{"compound": "tetragonal HgBa2CuO4", "space_group": "P4/mmm", "system": "+1% axial strain in the [100] direction", "method": "PBEsol", "remark": "doubtful", "stress along the uniaxial loading direction (positive for tension) [GPa]": 1.010}